| formula | space group | functional | result | experiment |
|---|---|---|---|---|
| trigonal AgInS2 | P3m1, trigonal | r²SCAN | elastic stiffness coefficient c33 141.2 GPa; elastic stiffness coefficient c44 9.15 GPa; ν (Hill average) 0.388; longitudinal wave speed c_L in a polycrystal 4.153 km/s; speed of sound (shear waves, polycrystal) 1.779 km/s; Θ_D (elastic) 214.7 K | AgInS2 (chalcopyrite, I-42d): Debye temperature = 201 K |
| monoclinic AlGaPBi | Cc, monoclinic | PBEsol | formation energy from the elements -0.16 eV per atom | - |